First-principles data

Q: What does optB86b-vdW on r2SCAN geometries give for Co impurity in trigonal V2N (space group P-31m) (element-rich limits at μi = μi(pure element) or where a vacancy formation energy reaches zero, other compounds neglected) (remark: the same calculation in r2SCAN missed its lab check; this route is in doubt)?
A: The equilibrium Ea for V-vacancy-assisted diffusion from the ground-state site, V-rich is 5.04 eV and the equilibrium Ea for V-vacancy-assisted diffusion from the ground-state site, N-rich is 3.40 eV.